Relaxed structures from a DFT study of these cases:
- MoO2Cl2 adsorbed on a full inhibitor layer of (dimethylamino)trimethylsilane (bound by SiMe3(NMe2) → SiC3H9* + C2H6N*; 1.1 per nm²) on Ru(0001), with a quarter layer of O in hcp hollows (2×2)
- the reaction MoO2Cl2 → MoO2Cl* + Cl* at a full inhibitor layer of (dimethylamino)trimethylsilane (bound by SiMe3(NMe2) → SiC3H9* + C2H6N*; 1.1 per nm²) on Ru(0001), with a quarter layer of O in hcp hollows (2×2)
- MoO2Cl2 adsorbed on a full inhibitor layer of (dimethylamino)trimethylsilane (bound by SiMe3(NMe2) → SiC3H9* + C2H6N*; 1.1 per nm²), less one molecule per cell, on Ru(0001), with a quarter layer of O in hcp hollows (2×2)
- the reaction MoO2Cl2 → MoO2Cl* + Cl* at a full inhibitor layer of (dimethylamino)trimethylsilane (bound by SiMe3(NMe2) → SiC3H9* + C2H6N*; 1.1 per nm²), less one molecule per cell, on Ru(0001), with a quarter layer of O in hcp hollows (2×2)

They can include metastable forms and reference structures, such as a clean host or a free molecule. Learned potentials proposed many of the starting structures, and made any amorphous part.

A slab (C10Cl2H30MoN2O9Ru112Si2), relaxed in r2SCAN+rVV10 with the first 56 atoms held:
168
Lattice="14.2712 0 0 -7.1356 12.3592 0 0 0 25" pbc="T T F"
Ru 4.077 0.589 6
Ru 11.213 0.589 6
Ru -0.51 1.471 6
Ru 6.626 1.471 6
Ru 2.039 2.354 6
Ru 9.174 2.354 6
Ru 4.587 3.237 6
Ru 11.723 3.237 6
Ru 0 4.12 6
Ru 7.136 4.12 6
Ru 2.548 5.003 6
Ru 9.684 5.003 6
Ru -2.039 5.885 6
Ru 5.097 5.885 6
Ru 0.51 6.768 6
Ru 7.645 6.768 6
Ru -4.078 7.651 6
Ru 3.058 7.651 6
Ru -1.529 8.534 6
Ru 5.607 8.534 6
Ru 1.019 9.417 6
Ru 8.155 9.417 6
Ru -3.568 10.299 6
Ru 3.568 10.299 6
Ru -1.019 11.182 6
Ru 6.116 11.182 6
Ru -5.606 12.065 6
Ru 1.529 12.065 6
Ru 5.606 0.294 8.126
Ru 12.742 0.294 8.126
Ru 1.019 1.177 8.126
Ru 8.155 1.177 8.126
Ru 3.568 2.06 8.126
Ru 10.703 2.06 8.126
Ru -1.019 2.943 8.126
Ru 6.116 2.943 8.126
Ru 1.529 3.826 8.126
Ru 8.665 3.826 8.126
Ru 4.078 4.708 8.126
Ru 11.213 4.708 8.126
Ru -0.51 5.591 8.126
Ru 6.626 5.591 8.126
Ru 2.039 6.474 8.126
Ru 9.174 6.474 8.126
Ru -2.549 7.357 8.126
Ru 4.587 7.357 8.126
Ru 0 8.239 8.126
Ru 7.136 8.239 8.126
Ru -4.587 9.122 8.126
Ru 2.548 9.122 8.126
Ru -2.039 10.005 8.126
Ru 5.097 10.005 8.126
Ru 0.51 10.888 8.126
Ru 7.645 10.888 8.126
Ru -4.077 11.771 8.126
Ru 3.058 11.771 8.126
Ru 4.066 0.567 10.221
Ru 11.219 0.607 10.249
Ru 9.181 2.358 10.238
Ru 11.72 3.206 10.249
Ru 4.576 3.264 10.206
Ru -0.006 4.114 10.248
Ru -2.023 5.909 10.24
Ru 5.085 5.9 10.229
Ru -4.083 7.639 10.22
Ru 1.012 9.417 10.216
Ru 3.561 10.269 10.242
Ru 6.644 1.449 10.273
Ru -0.52 1.47 10.278
Ru 2.024 2.349 10.257
Ru 7.168 4.138 10.29
Ru 2.56 4.988 10.265
Ru 9.665 4.992 10.283
Ru 0.494 6.781 10.261
Ru 7.634 6.758 10.261
Ru 3.063 7.661 10.282
Ru -1.522 8.506 10.27
Ru 5.583 8.528 10.256
Ru 8.17 9.411 10.258
Ru -3.614 10.311 10.269
Ru -0.998 11.203 10.266
Ru 6.104 11.183 10.253
Ru -5.593 12.063 10.269
Ru 1.505 12.064 10.287
Ru 12.682 0.303 12.316
Ru 0.991 1.164 12.336
Ru 3.581 2.086 12.253
Ru 10.721 2.051 12.346
Ru 6.074 2.919 12.26
Ru -1.077 2.951 12.31
Ru 1.545 3.85 12.327
Ru 11.283 4.695 12.276
Ru -0.541 5.592 12.319
Ru 2.012 6.445 12.276
Ru 9.161 6.473 12.31
Ru -2.465 7.357 12.346
Ru 7.099 8.284 12.272
Ru -2.021 10.011 12.264
Ru 5.071 10.003 12.338
Ru 7.631 10.853 12.274
Ru 3.111 11.75 12.279
Ru 5.678 0.291 12.362
Ru 8.098 1.104 12.373
Ru 4.043 4.682 12.351
Ru 6.703 5.568 12.443
Ru 4.539 7.462 12.362
Ru -0.072 8.162 12.36
Ru 2.599 9.079 12.361
Ru -4.589 9.185 12.415
Ru 0.474 10.974 12.378
Ru 8.642 3.955 12.498
Ru -4.147 11.695 12.47
O 9.171 2.298 13.543
O 5.038 5.974 13.528
O -4.032 7.602 13.548
O 0.983 9.411 13.498
O 3.99 0.664 13.744
O 4.418 3.172 13.813
O -1.479 4.413 13.895
O 4.536 11.428 13.904
N -4.338 10.364 14.104
N 7.594 4.8 14.193
H -2.175 10.315 14.273
H 6.781 2.841 14.477
H 7.857 10.523 14.544
H 8.497 6.683 14.665
Cl 1.07 1.028 14.765
Cl 1.826 4.127 14.794
C -3.108 10.18 14.871
Mo 3.216 2.128 14.952
C 6.983 3.762 15.032
C -5.46 10.292 15.039
C 7.854 5.925 15.11
H 10.454 5.75 15.32
H -3.076 9.183 15.322
H 10.196 4.004 15.438
H 6.892 6.388 15.364
H 8.739 9.274 15.443
H 2.398 9.519 15.371
H 9.201 0.206 15.46
H 6.049 4.122 15.476
H -1.21 7.026 15.512
H 4.011 8.802 15.476
Si 4.169 11.271 15.537
Si -1.675 4.614 15.552
H -3.03 10.951 15.647
H 10.569 1.28 15.739
H 7.686 3.498 15.83
C 10.779 4.843 15.832
C 3.378 9.616 15.843
H 12.816 2.198 15.936
H 0.275 6.149 15.883
H -5.335 11.003 15.862
C 10.153 0.301 15.99
H 8.322 5.566 16.03
C -0.8 6.176 16.067
H 6.37 10.473 16.327
H 6.334 12.244 16.33
O 3.857 1.886 16.482
C -1.123 3.093 16.469
C 5.746 11.347 16.525
H -0.044 3.024 16.595
H 10.554 4.951 16.897
H 3.246 9.475 16.921
H 9.947 0.286 17.065
H -0.959 6.362 17.133
H -1.591 3.081 17.458
H 5.5 11.334 17.591

A slab (C10Cl2H30MoN2O9Ru112Si2), relaxed in r2SCAN+rVV10 with the first 56 atoms held:
168
Lattice="14.2712 0 0 -7.1356 12.3592 0 0 0 25" pbc="T T F"
Ru 4.077 0.589 6
Ru 11.213 0.589 6
Ru -0.51 1.471 6
Ru 6.626 1.471 6
Ru 2.039 2.354 6
Ru 9.174 2.354 6
Ru 4.587 3.237 6
Ru 11.723 3.237 6
Ru 0 4.12 6
Ru 7.136 4.12 6
Ru 2.548 5.003 6
Ru 9.684 5.003 6
Ru -2.039 5.885 6
Ru 5.097 5.885 6
Ru 0.51 6.768 6
Ru 7.645 6.768 6
Ru -4.078 7.651 6
Ru 3.058 7.651 6
Ru -1.529 8.534 6
Ru 5.607 8.534 6
Ru 1.019 9.417 6
Ru 8.155 9.417 6
Ru -3.568 10.299 6
Ru 3.568 10.299 6
Ru -1.019 11.182 6
Ru 6.116 11.182 6
Ru -5.606 12.065 6
Ru 1.529 12.065 6
Ru 5.606 0.294 8.126
Ru 12.742 0.294 8.126
Ru 1.019 1.177 8.126
Ru 8.155 1.177 8.126
Ru 3.568 2.06 8.126
Ru 10.703 2.06 8.126
Ru -1.019 2.943 8.126
Ru 6.116 2.943 8.126
Ru 1.529 3.826 8.126
Ru 8.665 3.826 8.126
Ru 4.078 4.708 8.126
Ru 11.213 4.708 8.126
Ru -0.51 5.591 8.126
Ru 6.626 5.591 8.126
Ru 2.039 6.474 8.126
Ru 9.174 6.474 8.126
Ru -2.549 7.357 8.126
Ru 4.587 7.357 8.126
Ru 0 8.239 8.126
Ru 7.136 8.239 8.126
Ru -4.587 9.122 8.126
Ru 2.548 9.122 8.126
Ru -2.039 10.005 8.126
Ru 5.097 10.005 8.126
Ru 0.51 10.888 8.126
Ru 7.645 10.888 8.126
Ru -4.077 11.771 8.126
Ru 3.058 11.771 8.126
Ru 4.076 0.592 10.217
Ru 11.22 0.605 10.226
Ru 9.189 2.364 10.238
Ru 0.001 4.115 10.224
Ru 5.09 5.893 10.231
Ru -4.083 7.652 10.236
Ru 5.586 8.523 10.233
Ru 1.01 9.415 10.21
Ru 8.187 9.42 10.248
Ru 3.561 10.287 10.231
Ru 6.637 1.445 10.263
Ru -0.526 1.473 10.258
Ru 2.05 2.353 10.267
Ru 4.556 3.241 10.276
Ru 11.717 3.217 10.272
Ru 7.166 4.158 10.272
Ru 2.554 4.979 10.252
Ru 9.666 4.992 10.269
Ru -2.028 5.897 10.26
Ru 7.641 6.744 10.265
Ru 0.485 6.768 10.267
Ru 3.062 7.675 10.269
Ru -1.532 8.493 10.251
Ru -3.609 10.306 10.273
Ru -1.002 11.214 10.261
Ru 6.12 11.191 10.262
Ru -5.587 12.057 10.278
Ru 1.517 12.059 10.268
Ru 12.72 0.33 12.312
Ru 8.101 1.104 12.341
Ru 0.976 1.158 12.282
Ru 6.109 2.936 12.259
Ru -1.006 2.956 12.317
Ru 1.6 3.781 12.337
Ru 11.225 4.688 12.277
Ru 2.014 6.445 12.319
Ru 9.178 6.467 12.314
Ru 4.572 7.395 12.349
Ru -0.052 8.195 12.335
Ru 7.118 8.275 12.267
Ru -2.006 10.001 12.251
Ru 5.093 9.953 12.276
Ru 7.635 10.877 12.297
Ru 3.105 11.767 12.279
Ru 5.715 0.287 12.356
Ru 10.781 2.037 12.417
Ru 3.535 2.135 12.365
Ru 4.004 4.624 12.355
Ru -0.547 5.603 12.352
Ru 6.714 5.571 12.449
Ru -2.415 7.309 12.357
Ru 2.607 9.135 12.356
Ru 0.489 10.969 12.35
Ru -4.091 11.724 12.442
Ru 8.639 3.931 12.464
Ru -4.584 9.225 12.461
O 4.155 0.67 13.536
O 9.136 2.307 13.519
O 5.018 5.867 13.514
O -3.98 7.604 13.521
O 1.015 9.4 13.637
O 0.12 4.103 13.806
O 11.187 0.45 13.903
N 7.588 4.671 14.134
H -2.13 9.579 14.136
N -4.14 10.482 14.129
H 6.364 2.858 14.221
Cl 6.48 9.528 14.248
O 2.038 6.316 14.377
H 8.84 6.291 14.71
Mo 2.204 8.07 14.697
C 6.752 3.705 14.842
C -2.856 10.176 14.759
H -5.961 11.325 14.811
H 0.795 1.419 15.112
H 13.313 1.625 15.104
H -2.36 11.081 15.119
C 8.218 5.515 15.156
C -5.03 10.928 15.208
H 8.266 0.477 15.286
H 5.89 4.198 15.301
H 1.709 11.168 15.286
H 11.013 2.874 15.383
H 2.735 3.772 15.393
Si 10.742 0.415 15.538
Si 0.266 3.778 15.465
O 3.648 8.363 15.525
C -0.04 1.942 15.599
H 7.344 3.187 15.607
H -3.002 9.478 15.593
C 1.861 12.155 15.729
H -1.981 4.758 15.808
H 8.849 4.898 15.808
H 7.444 6.001 15.761
H -4.531 11.725 15.772
H -5.255 10.098 15.888
C 1.981 4.045 16.139
C 10.847 2.166 16.199
H -0.689 5.913 16.167
H 4.548 10.574 16.151
H 5.807 11.818 16.194
C -0.999 4.869 16.273
Cl 0.579 8.42 16.34
H 2.171 5.07 16.448
C 4.759 11.612 16.417
H -0.068 1.61 16.641
H 9.905 2.44 16.681
H 1.64 12.065 16.798
H 11.648 2.294 16.928
H 2.112 3.384 17.002
H -1.099 4.656 17.34
H 4.617 11.714 17.498

A slab (C10Cl2H30MoN2O9Ru112Si2), relaxed in r2SCAN+rVV10 with the first 56 atoms held:
168
Lattice="14.2712 0 0 -7.1356 12.3592 0 0 0 25" pbc="T T F"
Ru 4.077 0.589 6
Ru 11.213 0.589 6
Ru -0.51 1.471 6
Ru 6.626 1.471 6
Ru 2.039 2.354 6
Ru 9.174 2.354 6
Ru 4.587 3.237 6
Ru 11.723 3.237 6
Ru 0 4.12 6
Ru 7.136 4.12 6
Ru 2.548 5.003 6
Ru 9.684 5.003 6
Ru -2.039 5.885 6
Ru 5.097 5.885 6
Ru 0.51 6.768 6
Ru 7.645 6.768 6
Ru -4.078 7.651 6
Ru 3.058 7.651 6
Ru -1.529 8.534 6
Ru 5.607 8.534 6
Ru 1.019 9.417 6
Ru 8.155 9.417 6
Ru -3.568 10.299 6
Ru 3.568 10.299 6
Ru -1.019 11.182 6
Ru 6.116 11.182 6
Ru -5.606 12.065 6
Ru 1.529 12.065 6
Ru 5.606 0.294 8.126
Ru 12.742 0.294 8.126
Ru 1.019 1.177 8.126
Ru 8.155 1.177 8.126
Ru 3.568 2.06 8.126
Ru 10.703 2.06 8.126
Ru -1.019 2.943 8.126
Ru 6.116 2.943 8.126
Ru 1.529 3.826 8.126
Ru 8.665 3.826 8.126
Ru 4.078 4.708 8.126
Ru 11.213 4.708 8.126
Ru -0.51 5.591 8.126
Ru 6.626 5.591 8.126
Ru 2.039 6.474 8.126
Ru 9.174 6.474 8.126
Ru -2.549 7.357 8.126
Ru 4.587 7.357 8.126
Ru 0 8.239 8.126
Ru 7.136 8.239 8.126
Ru -4.587 9.122 8.126
Ru 2.548 9.122 8.126
Ru -2.039 10.005 8.126
Ru 5.097 10.005 8.126
Ru 0.51 10.888 8.126
Ru 7.645 10.888 8.126
Ru -4.077 11.771 8.126
Ru 3.058 11.771 8.126
Ru 4.065 0.568 10.219
Ru 11.219 0.607 10.246
Ru 9.181 2.355 10.233
Ru 11.72 3.208 10.25
Ru 4.578 3.265 10.206
Ru -2.023 5.908 10.243
Ru 5.089 5.899 10.232
Ru -4.081 7.64 10.223
Ru 1.013 9.414 10.214
Ru 3.561 10.268 10.24
Ru 6.641 1.449 10.269
Ru -0.52 1.473 10.281
Ru 2.026 2.348 10.258
Ru -0.008 4.114 10.251
Ru 7.168 4.141 10.29
Ru 2.562 4.989 10.265
Ru 9.665 4.99 10.282
Ru 0.491 6.778 10.268
Ru 7.635 6.759 10.263
Ru 3.063 7.659 10.282
Ru -1.521 8.508 10.273
Ru 5.584 8.526 10.256
Ru 8.168 9.412 10.256
Ru -3.615 10.314 10.269
Ru -1.001 11.201 10.266
Ru 6.104 11.183 10.251
Ru -5.594 12.066 10.269
Ru 1.504 12.06 10.282
Ru 12.68 0.299 12.314
Ru 0.988 1.171 12.34
Ru 10.723 2.046 12.338
Ru 3.582 2.083 12.256
Ru 6.076 2.919 12.259
Ru -1.083 2.953 12.318
Ru 1.548 3.853 12.321
Ru 4.051 4.686 12.35
Ru 11.283 4.695 12.28
Ru -0.545 5.591 12.329
Ru 2.016 6.446 12.279
Ru 9.163 6.471 12.31
Ru -2.454 7.36 12.344
Ru 7.098 8.284 12.273
Ru -2.024 10.013 12.266
Ru 5.074 10.004 12.33
Ru 7.628 10.855 12.272
Ru 3.109 11.749 12.273
Ru 5.674 0.292 12.358
Ru 8.087 1.091 12.363
Ru 4.543 7.454 12.363
Ru -0.066 8.17 12.366
Ru 2.602 9.078 12.361
Ru -4.595 9.2 12.406
Ru 0.475 10.963 12.375
Ru 8.643 3.935 12.486
Ru 6.722 5.574 12.468
Ru -4.152 11.706 12.474
O 9.158 2.263 13.525
O 5.049 5.972 13.537
O -4.03 7.627 13.522
O 1.003 9.411 13.511
O 3.97 0.673 13.755
O 4.423 3.174 13.811
O -1.534 4.408 13.935
O 4.533 11.435 13.896
N -4.358 10.374 14.103
N 7.659 4.762 14.193
H -2.196 10.322 14.275
H 6.747 2.849 14.486
H 7.834 10.54 14.546
H 8.703 6.579 14.627
Cl 1.853 4.188 14.75
Cl 1.026 1.084 14.778
Mo 3.194 2.155 14.943
C -3.129 10.188 14.873
C 6.995 3.761 15.038
C -5.48 10.315 15.041
C 8.135 5.795 15.125
H 9.998 3.711 15.186
H -3.097 9.192 15.325
H 1.701 11.313 15.327
H -3.142 6.694 15.419
H 3.431 8.852 15.357
H 9.502 0.584 15.48
H 6.077 4.173 15.47
H 8.718 9.302 15.457
Si 4.161 11.221 15.521
Si -1.941 4.516 15.565
H 7.265 6.259 15.607
H 5.172 8.957 15.614
H -3.049 10.96 15.648
H 11.06 2.402 15.663
H -1.409 6.923 15.667
H 7.675 3.463 15.844
C 10.827 3.455 15.844
C 2.462 11.913 15.834
H 8.767 5.351 15.902
C -2.27 6.309 15.949
C 4.211 9.397 15.897
H -5.348 11.036 15.854
H 12.666 0.807 16.237
H -0.222 2.93 16.443
H 6.434 11.665 16.411
O 3.821 1.915 16.479
C 5.446 12.117 16.526
C -0.64 3.892 16.742
H 10.495 3.545 16.883
H 0.183 4.59 16.886
H 2.239 11.901 16.906
H -2.433 6.432 17.025
H 4.059 9.224 16.967
H 5.186 12.081 17.588
H -1.137 3.754 17.708

A slab (C10Cl2H30MoN2O9Ru112Si2, net moment 0.6 μB), relaxed in r2SCAN+rVV10 with the first 56 atoms held:
168
Lattice="14.2712 0 0 -7.1356 12.3592 0 0 0 25" pbc="T T F"
Ru 4.077 0.589 6
Ru 11.213 0.589 6
Ru -0.51 1.471 6
Ru 6.626 1.471 6
Ru 2.039 2.354 6
Ru 9.174 2.354 6
Ru 4.587 3.237 6
Ru 11.723 3.237 6
Ru 0 4.12 6
Ru 7.136 4.12 6
Ru 2.548 5.003 6
Ru 9.684 5.003 6
Ru -2.039 5.885 6
Ru 5.097 5.885 6
Ru 0.51 6.768 6
Ru 7.645 6.768 6
Ru -4.078 7.651 6
Ru 3.058 7.651 6
Ru -1.529 8.534 6
Ru 5.607 8.534 6
Ru 1.019 9.417 6
Ru 8.155 9.417 6
Ru -3.568 10.299 6
Ru 3.568 10.299 6
Ru -1.019 11.182 6
Ru 6.116 11.182 6
Ru -5.606 12.065 6
Ru 1.529 12.065 6
Ru 5.606 0.294 8.126
Ru 12.742 0.294 8.126
Ru 1.019 1.177 8.126
Ru 8.155 1.177 8.126
Ru 3.568 2.06 8.126
Ru 10.703 2.06 8.126
Ru -1.019 2.943 8.126
Ru 6.116 2.943 8.126
Ru 1.529 3.826 8.126
Ru 8.665 3.826 8.126
Ru 4.078 4.708 8.126
Ru 11.213 4.708 8.126
Ru -0.51 5.591 8.126
Ru 6.626 5.591 8.126
Ru 2.039 6.474 8.126
Ru 9.174 6.474 8.126
Ru -2.549 7.357 8.126
Ru 4.587 7.357 8.126
Ru 0 8.239 8.126
Ru 7.136 8.239 8.126
Ru -4.587 9.122 8.126
Ru 2.548 9.122 8.126
Ru -2.039 10.005 8.126
Ru 5.097 10.005 8.126
Ru 0.51 10.888 8.126
Ru 7.645 10.888 8.126
Ru -4.077 11.771 8.126
Ru 3.058 11.771 8.126
Ru 4.067 0.568 10.221
Ru 11.22 0.607 10.249
Ru 9.181 2.357 10.237
Ru 11.721 3.206 10.248
Ru 4.574 3.264 10.206
Ru -0.005 4.113 10.249
Ru -2.022 5.909 10.239
Ru 5.085 5.901 10.231
Ru -4.083 7.639 10.22
Ru 1.013 9.416 10.215
Ru 3.561 10.269 10.242
Ru 6.645 1.448 10.269
Ru -0.52 1.47 10.279
Ru 2.028 2.348 10.259
Ru 7.169 4.14 10.29
Ru 2.559 4.99 10.264
Ru 9.666 4.991 10.283
Ru 0.494 6.781 10.26
Ru 7.633 6.757 10.26
Ru 3.063 7.661 10.281
Ru -1.522 8.507 10.27
Ru 5.583 8.528 10.256
Ru 8.169 9.411 10.257
Ru -3.615 10.31 10.268
Ru -0.998 11.203 10.266
Ru 6.104 11.183 10.253
Ru -5.594 12.062 10.268
Ru 1.505 12.064 10.287
Ru 12.682 0.303 12.317
Ru 0.989 1.166 12.337
Ru 3.585 2.086 12.259
Ru 10.721 2.052 12.345
Ru -1.078 2.949 12.312
Ru 6.079 2.922 12.254
Ru 1.545 3.851 12.328
Ru 4.043 4.683 12.347
Ru 11.282 4.696 12.276
Ru -0.541 5.591 12.319
Ru 2.01 6.448 12.275
Ru 9.161 6.473 12.31
Ru -2.466 7.357 12.346
Ru 7.098 8.282 12.271
Ru -2.022 10.011 12.264
Ru 5.07 10.002 12.339
Ru 7.63 10.851 12.274
Ru 3.11 11.751 12.279
Ru 5.679 0.288 12.36
Ru 8.098 1.103 12.373
Ru 6.704 5.567 12.442
Ru 4.538 7.462 12.362
Ru -0.074 8.162 12.359
Ru 2.598 9.079 12.361
Ru -4.589 9.185 12.415
Ru 0.473 10.972 12.377
Ru 8.644 3.954 12.498
Ru -4.149 11.693 12.47
O 9.171 2.297 13.542
O 5.038 5.972 13.524
O -4.034 7.601 13.549
O 0.98 9.409 13.496
O 3.994 0.656 13.745
O 4.395 3.184 13.835
O -1.477 4.412 13.898
O 4.534 11.43 13.904
N -4.343 10.364 14.103
N 7.592 4.794 14.191
H -2.182 10.307 14.281
H 6.769 2.836 14.459
H 7.85 10.54 14.534
H 8.498 6.672 14.673
Cl 1.035 1.037 14.776
Cl 1.816 4.143 14.813
Mo 3.177 2.131 14.931
C -3.117 10.176 14.876
C 6.979 3.752 15.021
C -5.47 10.301 15.032
C 7.852 5.913 15.113
H 10.441 5.729 15.309
H -3.091 9.179 15.326
H 10.204 3.981 15.447
H 6.891 6.378 15.368
H 8.717 9.283 15.435
H 2.316 9.626 15.39
H 9.249 0.31 15.482
H 6.049 4.112 15.473
H -1.239 7.043 15.507
H 3.892 8.833 15.486
Si 4.166 11.293 15.538
Si -1.674 4.623 15.554
H 10.663 1.331 15.717
H -3.038 10.946 15.653
H 7.684 3.474 15.813
C 10.776 4.831 15.831
H 0.257 6.184 15.87
C 3.301 9.677 15.855
H -5.343 11.009 15.857
C 10.214 0.374 15.993
H 12.838 2.213 15.992
H 8.317 5.549 16.033
C -0.817 6.198 16.06
H 6.332 10.398 16.32
H 6.376 12.17 16.318
O 3.838 1.853 16.45
C -1.105 3.124 16.498
C 5.749 11.301 16.52
H -0.025 3.066 16.621
H 10.55 4.95 16.895
H 3.171 9.545 16.934
H 10.029 0.384 17.071
H -0.97 6.383 17.127
H -1.566 3.135 17.49
H 5.509 11.303 17.587

A slab (C10Cl2H30MoN2O9Ru112Si2), relaxed in r2SCAN+rVV10 with the first 56 atoms held:
168
Lattice="14.2712 0 0 -7.1356 12.3592 0 0 0 25" pbc="T T F"
Ru 4.077 0.589 6
Ru 11.213 0.589 6
Ru -0.51 1.471 6
Ru 6.626 1.471 6
Ru 2.039 2.354 6
Ru 9.174 2.354 6
Ru 4.587 3.237 6
Ru 11.723 3.237 6
Ru 0 4.12 6
Ru 7.136 4.12 6
Ru 2.548 5.003 6
Ru 9.684 5.003 6
Ru -2.039 5.885 6
Ru 5.097 5.885 6
Ru 0.51 6.768 6
Ru 7.645 6.768 6
Ru -4.078 7.651 6
Ru 3.058 7.651 6
Ru -1.529 8.534 6
Ru 5.607 8.534 6
Ru 1.019 9.417 6
Ru 8.155 9.417 6
Ru -3.568 10.299 6
Ru 3.568 10.299 6
Ru -1.019 11.182 6
Ru 6.116 11.182 6
Ru -5.606 12.065 6
Ru 1.529 12.065 6
Ru 5.606 0.294 8.126
Ru 12.742 0.294 8.126
Ru 1.019 1.177 8.126
Ru 8.155 1.177 8.126
Ru 3.568 2.06 8.126
Ru 10.703 2.06 8.126
Ru -1.019 2.943 8.126
Ru 6.116 2.943 8.126
Ru 1.529 3.826 8.126
Ru 8.665 3.826 8.126
Ru 4.078 4.708 8.126
Ru 11.213 4.708 8.126
Ru -0.51 5.591 8.126
Ru 6.626 5.591 8.126
Ru 2.039 6.474 8.126
Ru 9.174 6.474 8.126
Ru -2.549 7.357 8.126
Ru 4.587 7.357 8.126
Ru 0 8.239 8.126
Ru 7.136 8.239 8.126
Ru -4.587 9.122 8.126
Ru 2.548 9.122 8.126
Ru -2.039 10.005 8.126
Ru 5.097 10.005 8.126
Ru 0.51 10.888 8.126
Ru 7.645 10.888 8.126
Ru -4.077 11.771 8.126
Ru 3.058 11.771 8.126
Ru 4.074 0.599 10.217
Ru 11.223 0.602 10.227
Ru 9.192 2.361 10.234
Ru 0.003 4.116 10.23
Ru 5.101 5.86 10.2
Ru -4.082 7.646 10.226
Ru 3.041 7.67 10.231
Ru 5.598 8.538 10.223
Ru 1.019 9.418 10.226
Ru 6.634 1.447 10.26
Ru -0.528 1.473 10.256
Ru 2.054 2.361 10.267
Ru 4.554 3.243 10.27
Ru 11.721 3.216 10.275
Ru 7.178 4.156 10.269
Ru 2.555 4.975 10.259
Ru 9.674 4.984 10.267
Ru -2.022 5.899 10.262
Ru 0.488 6.765 10.272
Ru 7.631 6.762 10.275
Ru -1.526 8.502 10.268
Ru 8.168 9.415 10.257
Ru -3.605 10.306 10.273
Ru 3.558 10.279 10.28
Ru -1.009 11.216 10.267
Ru 6.112 11.18 10.294
Ru -5.588 12.062 10.257
Ru 1.518 12.065 10.28
Ru 4.565 7.358 12.228
Ru 12.744 0.322 12.33
Ru 8.093 1.116 12.341
Ru 0.976 1.166 12.274
Ru 6.105 2.943 12.255
Ru -1.003 2.956 12.325
Ru 1.602 3.804 12.343
Ru 11.235 4.687 12.276
Ru 2.066 6.48 12.296
Ru 9.188 6.453 12.31
Ru -2.018 10.006 12.259
Ru 5.066 9.988 12.346
Ru 7.659 10.921 12.289
Ru 0.461 11.009 12.343
Ru 3.11 11.789 12.288
Ru 5.698 0.298 12.354
Ru 10.793 2.036 12.421
Ru 3.535 2.151 12.371
Ru 4.03 4.661 12.362
Ru -0.537 5.635 12.369
Ru -2.431 7.32 12.357
Ru -0.077 8.173 12.35
Ru 7.17 8.242 12.364
Ru 2.586 9.089 12.394
Ru -4.592 9.23 12.42
Ru -4.119 11.727 12.425
Ru 8.65 3.912 12.455
Ru 6.736 5.558 12.46
O 4.122 0.672 13.533
O 9.149 2.298 13.524
O -4.003 7.625 13.511
O 0.901 9.485 13.459
O 5.082 5.945 13.621
O 0.112 4.141 13.792
O 11.25 0.457 13.903
N 7.636 4.652 14.132
N -4.371 10.48 14.094
H 6.109 3.08 14.233
H -2.272 10.03 14.327
Mo 5.443 8.087 14.449
O 7.241 8.184 14.407
H 7.818 10.887 14.428
Cl 2.604 7.494 14.513
O 4.928 9.769 14.494
H 8.99 6.194 14.701
C 6.785 3.712 14.86
C -3.19 10.245 14.918
C -5.507 10.721 14.981
C 8.391 5.401 15.146
H 0.705 1.55 15.309
H 1.357 12.271 15.292
H 7.398 3.008 15.433
H 2.8 3.475 15.383
H 2.291 10.77 15.411
H -1.007 1.932 15.455
H 11.149 2.868 15.462
Si 0.393 3.972 15.456
H 6.105 4.259 15.523
H -2.96 11.13 15.521
Si 10.914 0.386 15.565
H 2.57 5.214 15.618
H -3.34 9.371 15.56
H -5.687 9.854 15.626
H -5.331 11.618 15.587
H 9.059 4.713 15.676
C -0.017 2.199 15.821
C 2.201 11.79 15.795
C 2.183 4.23 15.88
H -1.77 5.071 15.93
H 7.701 5.863 15.86
H 6.08 11.851 15.854
H -0.429 6.222 15.992
C 10.699 2.155 16.158
H 9.638 2.401 16.224
C -0.736 5.207 16.26
C 5.181 11.904 16.47
Cl 5.315 7.169 16.605
H 4.906 10.882 16.735
H 0.03 1.974 16.889
H 1.968 11.724 16.863
H 2.304 4.101 16.962
H 11.151 2.307 17.141
H -0.712 5.122 17.35
H 12.565 0.088 17.385
